First-principles data

Formula	Symmetry	Case	Theory	Remark	Result
elementary step H$_2$O* → OH* + H* on PF$_3$-covered Mo(110) with 3.6 preadsorbed PF$_3$ per nm²	-	slab cell with a surface area of 1.12 nm²	harmonic transition-state theory on RPBE//rev-vdW-DF2	any barrier to entering the layer is left out	decadic logarithm of the reactive sticking coefficient at 300 °C in the absence of blocking by the layer -0.6
α-cristobalite SiO$_2$(101) slab bearing 4.9 single silanols (≡Si-OH) per square nanometer of surface	-	loss peak (mostly the O-H stretch of weakly hydrogen-bonded OH bonded to Si; the higher in wavenumber of 2 such) in the infrared difference spectrum (after less before, reacting groups only, field normal to the surface, 20 cm-1 line width) of the step O-H* + Ru(EtCp)(dmpd) → O-Ru(EtCp)* + Hdmpd (dmpd = 2,4-dimethylpentadienyl), 1.6 nm² per periodic cell	r²SCAN+rVV10	not checked against measurements; the product may have lower forms	IR intensity loss per cell (equivalent single line of the same peak height) 8.5 km/mol
amorphous InGaZnO4 (cooled at 270 K/ps)	-	O atom (bonded to 2 Ga and 1 Zn; to 1 In, 1 Ga and 1 Zn without the defect; 2.47 Å from the defect) at an O vacancy with one H 3.0 Å away (charge -1; as H on metal; the missing O was bonded to 1 In, 1 Ga and 1 Zn; the metals nearest to the vacant site are Zn at 1.6 Å, In at 2.0 Å, Ga at 2.5 Å, Zn at 3.1 Å and Zn at 3.5 Å)	HSE06 on r²SCAN geometries	such values missed their lab check; a learned potential made the glass; it may ionize in a larger cell; metals trap two of the electrons, and in HSE06 such forms are almost never as stable as charge +1; includes a lasting rearrangement of the glass	¹⁷O quadrupolar coupling constant C_Q 5.34 MHz
PtAl$_2$	Fm$\bar{3}$m	I bound to the Al vacancy, I coordinated by 4 Pt and 6 Al	r²SCAN+rVV10 on rescaled r²SCAN geometries	not checked against measurements; the lowest interstitial has a host atom off its site, which may take a high barrier to reach; in the undisturbed crystal it would dissolve less, bind to vacancies much more strongly and perhaps move faster	binding energy E$_b$ between the vacancy and the I interstitial (zero-point vibrations omitted, positive if binding is favourable) 1.64 eV; trapping energy of interstitial iodine at the vacancy (positive if trapping is favourable, including r2SCAN zero-point energy) 1.63 eV
bilayer of GaSe-type Ga2SSe (S-Ga-Ga-Se from the bottom) in AbbA BccB stacking	-	stacking order: bottom → top, anions: uppercase	r²SCAN+rVV10	not checked against measurements	potential step ΔV (upper minus lower vacuum) 411.9 mV; transferred electron density Δn (bottom layer → top layer) 0.83 ×10¹² cm⁻²
amorphous InGaO_x (In/Ga = 1/5)	-	O atom (bonded to 1 In and 2 Ga; 3.14 Å from the defect) at an O vacancy with two H 4.0 and 5.8 Å away (charge +2; as one H on metal and a hydroxyl; the missing O was bonded to 3 Ga; the metals nearest to the vacant site are Ga at 2.1 Å, Ga at 2.2 Å, Ga at 2.6 Å, Ga at 2.8 Å and Ga at 3.0 Å)	HSE06 on r²SCAN geometries	such values missed their lab check; a learned potential made the glass; includes a lasting rearrangement of the glass	¹⁷O quadrupolar coupling constant C_Q 5.86 MHz
SiGe (F-43m) with Zn on 3.12% of the Ge sites (7.3×10²⁰ cm⁻³)	-	ordered alloy, periodic array of neutral dopants, at the undoped r2SCAN lattice, no spin-orbit coupling	TASK on r²SCAN geometries	not checked against measurements	number of free holes contributed by each dopant atom 2
isolated slab with 8 metal-atom layers built from bulk P42/nmc Hf$_{0.5}$Zr$_{0.5}$O$_2$ in the (100) orientation	-	indexed with a = 3.6 Å, b = 3.6 Å, c = 5.2 Å, Hf and Zr on alternating planes, each surface with 1 added O in peroxide form per 37 Å²	r²SCAN+rVV10	not checked against measurements; it may have no barrier to the lower form; only metastable	mean cation–anion bond length in cation layer 1 (numbered from the higher-vacuum-level side) 2.099 Å; mean cation–anion bond length in cation layer 2 (numbered from the higher-vacuum-level side) 2.169 Å; mean cation–anion bond length in cation layer 3 (numbered from the higher-vacuum-level side) 2.164 Å; mean cation–anion bond length in cation layer 4 (numbered from the higher-vacuum-level side) 2.157 Å; mean cation–anion bond length in cation layer 5 (numbered from the higher-vacuum-level side) 2.157 Å; mean cation–anion bond length in cation layer 6 (numbered from the higher-vacuum-level side) 2.163 Å
aqueous conversion of [Cr(C6H6O7)(H2O)4]⁺ (octahedral, quartet, ligand bound by 1 alcohol O and 1 carboxyl O, protonated at carboxyl O ×2) to [Cr(C6H6O7)(H2O)3]⁺ (octahedral, quartet, ligand bound by 1 alcohol OH and 2 carboxyl O, protonated at carboxyl O and coordinated alcohol O)	-	balanced by liquid water; ligand, in any protonation state: citrate	LC-ωPBE-D3(BJ)/SMD//B3LYP-D4 with no outer waters	not checked against measurements	standard ΔG at 25 °C -17.5 kJ mol⁻¹
ScF3(100) at its fivefold site	-	reaction Sc* + 3 F* + Hacnac(g) → Sc vacancy + ScF2(acnac)(g) + HF(g) (acnac = 4-iminopent-2-en-2-olate) at a top Sc atom (originally bonded to 5 F), 1.62 nm² cell	HSE06-D3(BJ)//r²SCAN+rVV10	r2SCAN+rVV10 missed its lab check on which materials etch; includes a rearrangement of the surface; the vacancy's form may be peculiar to r2SCAN+rVV10	net reaction energy per atom removed 5.18 eV
ZnO:Ca (41.7 cat%), layered hexagonal structure with the layers fixed flat	-	zero pressure, one Zn$_{28}$Ca$_{20}$O$_{48}$ SQS	r²SCAN+rVV10	not checked against measurements	energy difference from the wurtzite phase, E − E$_{wurtzite}$ 26.5 meV per formula unit
4H-SiC	-	complex of Si-site Mg and Si-site Sc (MgSi–ScSi), charge-state-specific ground-state geometry	DFT-r2SCAN	the spin is unsure; its two charges lie on unlike sites or axes; one charge would lose its carrier to a band; not checked against measurements	(0/+) defect level above the top of the valence band -0.10 eV; ∂(ε(+1/0) − E$_{VBM}$)/∂P -1 meV/GPa; pressure coefficient of the (+1/0) transition level relative to the conduction band, as depth below the CBM 3 meV/GPa
gaseous SiF2(OSiMe3)	-	name: difluoro(trimethylsiloxo)silicon	G0W0@ωB97X-D3(BJ)//ωB97X-D3(BJ)	not checked against measurements	binding energy of occupied level 7 counted down from the HOMO, degenerate levels counted once 14.5 eV; binding energy of occupied level 8 counted down from the HOMO, degenerate levels counted once 14.8 eV; binding energy of occupied level 9 counted down from the HOMO, degenerate levels counted once 14.9 eV; binding energy of occupied level 10 counted down from the HOMO, degenerate levels counted once 15.2 eV; binding energy of occupied level 11 counted down from the HOMO, degenerate levels counted once 15.2 eV; binding energy of occupied level 12 counted down from the HOMO, degenerate levels counted once 15.4 eV
a-In–Ga–Zn–O with cation ratio In:Ga:Zn = 2:1:2	-	Zn atom (bonded to 4 O at 1.93 to 2.18 Å), undefected host, quenched structure no. 5	DFT-r2SCAN	such values missed their lab check; a learned potential made the glass	nuclear quadrupole coupling constant C_Q of ⁶⁷Zn -18.9 MHz; η$_Q$ 0.68
SiH2(NEt2)2 adsorbed on bare wurtzite ZnO(10-10)	-	non-dissociative adsorption, θ = 0.54 nm⁻²	ωB97M-V//r²SCAN+rVV10	not checked against measurements; partly dissociated, with a bond stretched by over 18%	E$_{slab}$+ads − E$_{slab}$ − E$_{ads}$,free -3.12 eV
hydroxylated monoclinic HfO$_2$($\bar{1}$11) (2.3 terminal and 2.3 bridging OH per nm²) with OH replaced by F at 3.1 per nm²	-	recoil ejection of HfF2 from the surface, HfF$_2$ incl. shared ligands, outward surface-normal kick, 5 Hf-O, 1 F-Hf surface bonds, Hf 1.85 Å below the top atom, 1.31 nm² cell, 0 K	PBEsol on r²SCAN geometries	not checked against measurements	energy cost of removing a neutral HfF$_2$ group with both fragment and surface held rigid 17.17 eV
polar orthorhombic (Pca21) Hf0.25Zr0.75O2 with Ga on 12.5% of the cation sites and compensating vacancies on 3.12% of the O sites	-	stress-free, one quasi-random Zr21Hf7Ga4O62 cell	DFT (LDA)	not checked against measurements; the polar phase is strongly distorted	calculated band-gap energy (counting any defect levels) 3.80 eV
fluorinated bixbyite Y$_2$O$_3$(111) surface (3.1 bridging F/nm²)	-	C atom (in C5H7O2; bonded to H and 2 C) of reacted acetylacetone (enol) (split into C5H7O2 (on Y) and H (on O)), areal coverage of 0.52 per square nanometer	r²SCAN on r²SCAN+rVV10 geometries	other products may be lower	C Bader charge (ground state) -0.05 e; net Bader charge of the core-ionized carbon atom, core-hole charge included -1.25 e; extra electrons in the adsorbate's Bader volumes with the core hole relative to the ground state (overestimate of charge transfer) 0.13
TiCl* → Ti* + Cl* step on the mixed Si–Ti-terminated Ti$_5$Si$_3$(0001) slab	-	-	r²SCAN+rVV10//rev-vdW-DF2	the same calculation in rev-vdW-DF2 missed its lab check; run without spin, with rev-vdW-DF2's change with spin added	transition-state energy relative to the adsorbed reactant 0.51 eV
O vacancy with added 2 H near the interface of SiO$_2$ on 4H-SiC(11$\bar{2}$0)	-	0.6 Å into the a-SiO$_2$ from interface 1	TASK	one site in one model; one charge is only metastable; the same calculation in HSE06 missed its lab check	thermodynamic transition level ε(-1/-2) relative to the 4H-SiC valence band maximum 3.08 eV
amorphous In-Zn oxide (In:Zn = 5:1)	-	O atom (bonded to 4 In at 2.11 to 2.28 Å), defect-free, quenched sample 5	HSE06 on r²SCAN geometries	such values missed their lab check; a learned potential made the glass	¹⁷O quadrupolar coupling constant C_Q 2.01 MHz
HCOOH adsorbed on Rh(111) with a precoverage of 3.0 CH$_2$CHCH$_2$ nm⁻²	-	slab cell with a surface area of 1.01 nm²	optB88-vdW//rev-vdW-DF2	the same calculation in rev-vdW-DF2 missed its lab check on clean surfaces	chemisorption or physisorption energy (negative if bound) -0.67 eV
Ge(110):H (1 H per top Ge)	-	etch step (*Ge)(*GeH)2Ge• + CH3F(g) → (*Ge)(*GeH)2GeF + CH3(g) (the dangling bond taking F from CH3F), A$_{cell}$ = 1.36 nm²	r²SCAN+rVV10	-	zero-point energy correction to the barrier relative to the adsorbed reactant -0.10 eV; zero-point energy correction to the TS energy with respect to the isolated reactants -0.08 eV; zero-point energy term in the adsorption energy of the pre-reaction complex 0.01 eV; ZPE contribution to the overall reaction energy (reactants and products both separated) -0.19 eV
F_O in amorphous Ga-Zn oxide (Ga:Zn = 5:1)	-	-	HSE06 (relaxed in HSE06)	a learned potential made the glass; not checked against measurements; the sites that gave a value needn't be typical	intersite standard deviation of the energy change on filling the oxygen vacancy (per ½F$_2$ consumed, vacant site charge 0, filled site charge +1, ε$_F$ at the CBM) 0.57 eV; intersite standard deviation of the energy change on filling the oxygen vacancy (per ½F$_2$ consumed, vacant site charge +2, filled site charge +1, ε$_F$ at the CBM) 0.42 eV
clean β-Si$_3$N$_4$(0001) slab	-	Si atom (in C4H9Si; bonded to 4 C) of reacted SiMe4 (split into C4H9Si (on Si) and 3 × H (on N)), areal coverage of 0.67 per square nanometer	HSE06 ΔSCF on r²SCAN+rVV10 geometries	its lab check passed, but had no case like this; the surface is metastable, as it has a lower form; other products may be lower	Si 2p3/2 BE (vs. E$_{vac}$ of the adsorbate-free surface, one-point calibration to experiment) 106.19 eV; Si 2p3/2 binding energy shift relative to the substrate peak -0.62 eV
the aqueous cleavage of the Si-Si bond of Si(SiH3)2F-SiH3 (a cluster model of silicon) by acid hydrolysis with H3O⁺	-	3 further explicit waters, etchant at 1 mol/L, associative path	LC-ωPBE-D3(BJ)/SMD//B3LYP-D4	this method missed its lab check; a structure keeps a stray imaginary mode; probably too high, as the hydronium must stay beside the bond	ΔG of the adduct intermediate with respect to the separate reactants at 25 °C 90.9 kJ mol⁻¹
substitutional C on a Si site at the C54 TiSi$_2$(001)/Ru(0001) coincidence interface	-	area per solute atom 0.79 nm², surface unit cell ratio 1:3, rotation angle 29.9°, Ru strain 2% and 1.4%, axis convention a < b < c	DFT-r2SCAN	not checked against measurements; an idealized interface, with no sites tried inside the Ru; may depend strongly on the coverage; the conductor would break within itself first	free-surface segregation energy from its most stable form, off the lattice sites beside an empty Si site, in bulk TiSi2 (negative if bound) (solute on the TiSi2 fracture surface) -2.31 eV
WC	P-6m2	free-standing 0.71 nm thick (0001) film, 5 atomic layers, both faces W-terminated, with 6.8 F atoms/nm² adsorbed in an ordered layer on the top face, 300 K, current along [11-20]	PBEsol on rescaled r²SCAN geometries	not checked against measurements	width-normalised ballistic conductance for a chemical potential shift of -0.2 eV 4.80 G₀/nm; width-normalised ballistic conductance for a chemical potential shift of -0.1 eV 5.05 G₀/nm; width-normalised ballistic conductance for a chemical potential shift of +0.1 eV 5.35 G₀/nm; width-normalised ballistic conductance for a chemical potential shift of +0.2 eV 4.63 G₀/nm
[Ga(H$_2$O)$_6$]³⁺(aq) + C$_7$H$_5$N$_2$⁻(aq) ⇌ [Ga(C$_7$H$_6$N$_2$)(OH)(H$_2$O)$_4$]²⁺(aq) + H$_2$O	-	ligand, in any protonation state: benzimidazole	ωB97M-V/SMD//B3LYP-D4 with 12 explicit outer waters	this method missed its lab check; the method's mean absolute error on like measurements is 2.5 log units	log10 of the association constant at 25 °C 15.2; standard-state reaction Gibbs free energy (25 °C) -86.8 kJ mol⁻¹
BN	P63/mmc	layered hexagonal structure, in shear on (10-10) along [-12-10], other stresses relaxed	r²SCAN+rVV10	past the first instability in r2SCAN+rVV10	lowest phonon frequency at 3.5% shear strain (small-supercell wavevectors, translational modes excluded, negative if imaginary) 1.49 THz; lowest phonon frequency at 7% shear strain (small-supercell wavevectors, translational modes excluded, negative if imaginary) 1.43 THz; lowest phonon frequency at 14% shear strain (small-supercell wavevectors, translational modes excluded, negative if imaginary) 1.26 THz; lowest phonon frequency at 21% shear strain (small-supercell wavevectors, translational modes excluded, negative if imaginary) -1.39 THz; lowest phonon frequency at 35% shear strain (small-supercell wavevectors, translational modes excluded, negative if imaginary) -6.50 THz
amorphous Ga-Zn oxide (Ga:Zn = 1:2)	-	O atom (bonded to 1 Ga and 2 Zn; 3.97 Å from the defect) at interstitial H (charge +1; as a hydroxyl; nearest metals Zn at 2.4 Å, Zn at 2.5 Å, Zn at 2.6 Å, Zn at 3.2 Å and Zn at 3.2 Å)	LAK on r²SCAN geometries	such values missed their lab check; a learned potential made the glass	¹⁷O quadrupolar coupling constant C_Q 4.52 MHz
InAs(100) surface	F$\bar{4}$3m	stepped cleavage, 18.3 Å slab model with lateral cell dimensions of 6.11 × 6.11 Å	DFT-r2SCAN	the clean faces are a reconstruction, which may need heat to form; may depend on the slab's thickness; may be a surface state	ionization energy from the highest occupied level 4.91 eV